Computed values

Task: estimate the PBE0-D3(BJ)//ωB97X-D3(BJ) result for the gas-phase ion-pair formation e⁻ + TaCl3(OiPr) → TaCl2(OiPr)⁺ + Cl⁻ + e⁻ (remark: not checked against measurements).
Answer: minimum energy thermochemically required for the reaction at 0 K 7.48 eV

Task: estimate the ωB97M-V/C-PCM//B3LYP-D4 result for the aqueous oxidation of the Si-Si bond of Si(OSiH3)2(SiH3)-SiH3 (a cluster model of silicon under its native oxide) by H2O2 (3 further explicit waters, etchant at 1 mol/L, multistep oxidation) (remark: this method missed its lab check; the change with temperature is unreliable).
Answer: lg(k/s⁻¹) per bond from Eyring theory at 80 °C and c(etchant) = 1 mol/L -5.7